Calculated properties

At the DFT (PBEsol) level, Y2PPo (space group R-3m) shows a line resistivity at 8 nm linewidth and 300 K (square cross-section) of 36.9 μΩ·cm. According to HSE06 hybrid DFT, Ba4Nb2O9 (space group P63/m) has a computed minimum direct band gap of 5.17 eV. According to r2SCAN meta-GGA, SrSb2SeF (space group C2/m) has a hyperbolic bandwidth of 1.21 eV, a chroma √(a*² + b*²) of 8, a L* of 79, a CIELAB red–green component of -1, a b* color value (+ yellow, − blue) of 8 and a flat-surface absorptance averaged over the solar spectrum of 44 %. According to r2SCAN meta-GGA, RbKO (space group P4/nmm) has a formation energy with respect to competing phases of 23 meV/atom. At the HSE06 hybrid DFT level, CsYZnTe3 (space group Cmcm) shows a computed band-gap energy of 2.18 eV. According to Boltzmann equation in PET-OMat (on a structure that the potential relaxed and DFT didn't), AcZnAsO (space group P4/nmm) (temperature: 300) has a mean LTC at 300 K (phonon Boltzmann equation, machine-learned force field) of 4.70 W/mK, a lattice thermal conductivity (LTC) along the highest-LTC direction, MLFF-based BTE, 300 K of 6.30 W/mK, a phonon thermal conductivity κph in the direction where it is lowest, from the Boltzmann equation with an ML potential at 300 K of 1.50 W/mK, a κL anisotropy (max/min) at 300 K from the phonon BTE with an ML potential of 4.07, a mean phonon thermal conductivity κph at 300 K for isotopically pure material (Boltzmann transport, machine-learned force field) of 4.70 W/mK and a mean frequency-normalised phonon linewidth at 300 K from MLIP-based Boltzmann transport of 2.1 %. According to r2SCAN+rVV10, Bi3IBr (space group C2/m) has a largest principal effective mass of holes of 1.51 mₑ, an energy separation between the highest and second-highest valence bands at the VBM k-point of 0.23 eV, a minimum energy separation to the next conduction band for states near the CBM of 0.27 eV, a minimum energy spacing between the highest and second-highest valence bands near the band edge of 0.14 eV and an averaged effective mass of the heavier carrier type (electron or hole) of 0.97 mₑ. According to HSE06 hybrid DFT, RbAg2Sc3Te6 (space group C2/m) has a computed band-gap energy of 0.96 eV. At the r2SCAN+rVV10 level, Li2TiAgB4 (space group P-6m2) shows an E_f of -0.53 eV atom⁻¹. At the r2SCAN+rVV10 level, YSe2 (space group P4/nmm) shows an E_f of -1.83 eV atom⁻¹. At the r2SCAN+rVV10 level, NaInCl2 (space group P4/mmm) (remark: without LO-TO splitting) shows a highest-frequency Γ mode without LO–TO splitting of 100 1/cm. According to G₀W₀@r2SCAN, KLa3O2N2 (space group Cm) has a minimum direct G0W0 band gap (r2SCAN starting point) of 2.17 eV and a minimum direct gap minus fundamental gap from G0W0 on top of r2SCAN of 0.00 eV. At the r2SCAN+rVV10 level, CaBrCl (space group Pca21) shows a formation energy with respect to competing phases of 30 meV/atom. At the r2SCAN+U level, MnF2 (space group P42/nmc) shows an E_f of -2.93 eV atom⁻¹. Experiment gives MnF2 (P42/mnm) a formation enthalpy of -793 kJ/mol. According to HSE06, on the structure from r2SCAN, of the electrons alone, at long wavelengths, KPt(CN)3 (space group C2) has a birefringence Δn calculated with HSE06 of 0.345 and a HSE06 refractive index of 1.638. According to r2SCAN+rVV10, B2 CsF has an E_f of -2.87 eV atom⁻¹. Experimentally, CsF (B1, Fm-3m) has a formation enthalpy of -530.8 kJ/mol (298 K). According to DFT (PBEsol), KLa2CuTeS3 (space group Cmcm) has an average volume per atom of 27.5 Å^3/atom. According to r2SCAN meta-GGA, LiBe2GaS4 (space group I-4) has an electronic contribution to the dielectric constant of 4.92, a frequency of the lowest Γ-point optical mode of 155 1/cm, a frequency of the highest optical mode at the Γ point (LO–TO splitting included) of 599 1/cm and an average frequency of the IR-active modes of 304 1/cm. According to r2SCAN+rVV10, CaPdN (space group P4/mmm) has a volumetric mass density of 5.54 g/cm^3, a formation energy with respect to competing phases of 60 meV/atom, a cohesive energy of 4.47 eV atom⁻¹ and an electronic density of states at the Fermi level N(EF) of 0.52 per eV per atom. According to r2SCAN meta-GGA, YAlC (space group Cmcm) has an average volume per atom of 17.9 Å^3/atom. According to r2SCAN meta-GGA, TiSnO4 (space group Cmmm) has an E_f of -2.57 eV atom⁻¹. At the PBEsol, at 300 K with vibrations level, AgZnAl (space group Ama2) shows a mean atomic volume at T = 300 K from the PBEsol functional with lattice vibrations of 15.76 Å^3/atom. At the vdW-DF-cx level, AgInHfBr6 (space group R3) shows an average volume per atom of 30.2 Å^3/atom. At the DFT (PBE) level, SrRh2B2 (space group I4/mmm) shows a net magnetization of 0.00 μB per atom.